Task: estimate the hybrid DFT (HSE06) result for Ti_Hf in o-hafnium oxide (space group Pca2₁, #29) (charge -1, spin 1/2, about C1 symmetry, nucleus: O with 2 Hf at 2.02 to 2.10 Å and 1 Ti at 2.10 Å, 2.1 Å from the atom with the most spin) (remark: the electron may be partly the host's own).
Answer: ¹⁷O principal hyperfine coupling constant (smallest in magnitude) 0.23 MHz, ¹⁷O HFC principal value A_ii (second largest in magnitude) 4.08 MHz, largest-magnitude principal value of the ¹⁷O hyperfine tensor 4.85 MHz and core contribution to the ¹⁷O Fermi contact term -0.37 MHz

Task: estimate the hybrid DFT (HSE06) result for Y on Zr's site in monoclinic ZrO2 (space group P21/c) (charge 0, spin 1/2, about C1 symmetry, nucleus: O with 3 Zr at 2.05 to 2.16 Å, 2.7 Å from the atom with the most spin) (remark: a lower, rearranged state exists).
Answer: ¹⁷O principal hyperfine coupling constant (smallest in magnitude) 1.63 MHz, ¹⁷O HFC principal value A_ii (second largest in magnitude) 2.03 MHz, largest-magnitude principal value of the ¹⁷O hyperfine tensor -11.5 MHz and core contribution to the ¹⁷O Fermi contact term 3.62 MHz

Q: What does hybrid DFT (HSE06) give for Ca_Al–Cuᵢ in alpha-alumina (charge +2, spin 1, about C1 symmetry, nucleus: O with 1 Cu at 1.92 Å and 4 Al at 1.95 to 2.11 Å, 1.92 Å from the atom with the most spin)?
A: The ¹⁷O principal hyperfine coupling constant (smallest in magnitude) is -3.66 MHz, the ¹⁷O HFC principal value A_ii (second largest in magnitude) is -3.78 MHz, the largest-magnitude principal value of the ¹⁷O hyperfine tensor is -49.5 MHz and the core contribution to the ¹⁷O Fermi contact term is 12.0 MHz.

Task: estimate the hybrid DFT (HSE06) result for W on Hf's site next to a vacancy of O in HfZrO4 (space group Pc) (polar orthorhombic phase, Hf and Zr in alternate (001) planes, charge +3, spin 1/2, on the O site with 2 Hf and 2 Zr at a mean 2.19 Å, about C1 symmetry, nucleus: O with 1 W at 2.07 Å, 1 Hf at 2.23 Å and 2 Zr at 2.26 to 2.52 Å, 2.07 Å from the atom with the most spin).
Answer: ¹⁷O principal hyperfine coupling constant (smallest in magnitude) 5.94 MHz, ¹⁷O HFC principal value A_ii (second largest in magnitude) 6.36 MHz, largest-magnitude principal value of the ¹⁷O hyperfine tensor -15.6 MHz and core contribution to the ¹⁷O Fermi contact term 3.87 MHz

Q: What does hybrid DFT (HSE06) give for Ni_Zn in B4 zinc oxide (charge 0, spin 1, about Cs symmetry, nucleus: O with 3 Zn at 1.96 to 1.97 Å and 1 Ni at 1.99 Å, 1.99 Å from the atom with the most spin) (remark: rough, as it's sensitive to the k-mesh)?
A: The ¹⁷O principal hyperfine coupling constant (smallest in magnitude) is 1.16 MHz, the ¹⁷O HFC principal value A_ii (second largest in magnitude) is -1.79 MHz, the largest-magnitude principal value of the ¹⁷O hyperfine tensor is -2.67 MHz and the core contribution to the ¹⁷O Fermi contact term is 2.15 MHz.

Q: What does hybrid DFT (HSE06) give for Nb_Mg in magnesium oxide (space group Fm3̄m, #225) (charge +1, spin 1, about D4h symmetry, nucleus: O with 6 Mg at 2.07 to 2.11 Å, 4.71 Å from the atom with the most spin, mean of 8 alike)?
A: The ¹⁷O principal hyperfine coupling constant (smallest in magnitude) is -0.18 MHz, the ¹⁷O HFC principal value A_ii (second largest in magnitude) is -0.20 MHz, the largest-magnitude principal value of the ¹⁷O hyperfine tensor is -0.61 MHz and the core contribution to the ¹⁷O Fermi contact term is 0.03 MHz.

Q: What does hybrid DFT (HSE06) give for N_O–N_O in A-type lanthanum oxide (charge +3, spin 1/2, on the O site with 4 La at a mean 2.39 Å and the O site with 4 La at a mean 2.39 Å, about Ci symmetry, nucleus: O with 6 La at 2.55 to 2.92 Å, 3.29 Å from the atom with the most spin, mean of 4 alike)?
A: The ¹⁷O principal hyperfine coupling constant (smallest in magnitude) is -0.09 MHz, the ¹⁷O HFC principal value A_ii (second largest in magnitude) is -0.23 MHz, the largest-magnitude principal value of the ¹⁷O hyperfine tensor is -4.46 MHz and the core contribution to the ¹⁷O Fermi contact term is 1.09 MHz.

Task: estimate the hybrid DFT (HSE06) result for Ru_Ti in rutile titanium dioxide (charge +2, spin 1, about C2 symmetry, nucleus: O with 1 Ru at 1.84 Å and 2 Ti at 2.12 to 2.13 Å, 1.84 Å from the atom with the most spin, mean of 2 alike).
Answer: ¹⁷O principal hyperfine coupling constant (smallest in magnitude) 3.70 MHz, ¹⁷O HFC principal value A_ii (second largest in magnitude) 17.2 MHz, largest-magnitude principal value of the ¹⁷O hyperfine tensor -21.9 MHz and core contribution to the ¹⁷O Fermi contact term 2.11 MHz

Task: estimate the hybrid DFT (HSE06) result for Ca_Y–V_O in cubic yttrium oxide (space group Ia3̄, #206) (charge 0, spin 1/2, on the Y site with 6 O at a mean 2.28 Å, about C1 symmetry, nucleus: O with 4 Y at 2.26 to 2.33 Å, 2.3 Å from the atom with the most spin).
Answer: ¹⁷O principal hyperfine coupling constant (smallest in magnitude) -6.76 MHz, ¹⁷O HFC principal value A_ii (second largest in magnitude) -7.06 MHz, largest-magnitude principal value of the ¹⁷O hyperfine tensor -12.5 MHz and core contribution to the ¹⁷O Fermi contact term 1.02 MHz

Q: What does hybrid DFT (HSE06) give for a vanadium dopant on an In site in cubic indium oxide (charge +1, spin 1/2, on the In site with 6 O at a mean 2.19 Å, about C2 symmetry, nucleus: O with 1 V at 1.92 Å and 3 In at 2.26 to 2.31 Å, 1.92 Å from the atom with the most spin, mean of 2 alike)?
A: The ¹⁷O principal hyperfine coupling constant (smallest in magnitude) is 4.77 MHz, the ¹⁷O HFC principal value A_ii (second largest in magnitude) is -6.87 MHz, the largest-magnitude principal value of the ¹⁷O hyperfine tensor is 7.21 MHz and the core contribution to the ¹⁷O Fermi contact term is -0.12 MHz.

Task: estimate the hybrid DFT (HSE06) result for Be on Ga's site next to Fe on Ga's site in β-Ga2O3 (space group C2/m) (charge -1, spin 5/2, on the Ga site with 4 O at a mean 1.84 Å and the Ga site with 6 O at a mean 2.00 Å, about C1 symmetry, nucleus: O with 3 Ga at 1.86 to 2.08 Å and 1 Fe at 2.07 Å, 2.07 Å from the atom with the most spin).
Answer: ¹⁷O principal hyperfine coupling constant (smallest in magnitude) -6.95 MHz, ¹⁷O HFC principal value A_ii (second largest in magnitude) -7.15 MHz, largest-magnitude principal value of the ¹⁷O hyperfine tensor -15.4 MHz and core contribution to the ¹⁷O Fermi contact term 2.09 MHz

Task: estimate the hybrid DFT (HSE06) result for B on Si's site next to interstitial Na in alpha-quartz SiO2 (space group P3221) (charge +1, spin 1/2, about C1 symmetry, nucleus: O with 2 Si at 1.60 to 1.62 Å, 2.5 Å from the atom with the most spin) (remark: not fully relaxed).
Answer: ¹⁷O principal hyperfine coupling constant (smallest in magnitude) -5.81 MHz, ¹⁷O HFC principal value A_ii (second largest in magnitude) -5.94 MHz, largest-magnitude principal value of the ¹⁷O hyperfine tensor -39.2 MHz and core contribution to the ¹⁷O Fermi contact term 8.78 MHz

Q: What does hybrid DFT (HSE06) give for P_Si–Ti_Hf in hafnon (hafnium silicate) (charge -2, spin 1/2, about C1 symmetry, nucleus: O with 1 P at 1.57 Å, 1 Hf at 2.10 Å and 1 Ti at 2.55 Å, 2.55 Å from the atom with the most spin)?
A: The ¹⁷O principal hyperfine coupling constant (smallest in magnitude) is -4.94 MHz, the ¹⁷O HFC principal value A_ii (second largest in magnitude) is -5.09 MHz, the largest-magnitude principal value of the ¹⁷O hyperfine tensor is -7.28 MHz and the core contribution to the ¹⁷O Fermi contact term is 0.01 MHz.

Task: estimate the hybrid DFT (HSE06) result for Co on Ti's site in tetragonal SrTiO3 (space group I4/mcm) (charge -1, spin 2, about C1 symmetry, nucleus: O with 1 Co at 1.85 Å, 1 Ti at 2.05 Å and 3 Sr at 2.64 to 2.78 Å, 1.85 Å from the atom with the most spin) (remark: the ground state is unsure; some of the distortion may be the host's own).
Answer: ¹⁷O principal hyperfine coupling constant (smallest in magnitude) -17.1 MHz, ¹⁷O HFC principal value A_ii (second largest in magnitude) -17.4 MHz, largest-magnitude principal value of the ¹⁷O hyperfine tensor -22.9 MHz and core contribution to the ¹⁷O Fermi contact term 9.34 MHz

Q: What does hybrid DFT (HSE06) give for Al_Ge–N_O in α-quartz germanium dioxide (space group P3₁21, #152) (charge 0, spin 1, about C1 symmetry, nucleus: O with 2 Ge at 1.75 Å, 3.18 Å from the atom with the most spin)?
A: The ¹⁷O principal hyperfine coupling constant (smallest in magnitude) is -1.64 MHz, the ¹⁷O HFC principal value A_ii (second largest in magnitude) is -1.68 MHz, the largest-magnitude principal value of the ¹⁷O hyperfine tensor is -4.50 MHz and the core contribution to the ¹⁷O Fermi contact term is 0.52 MHz.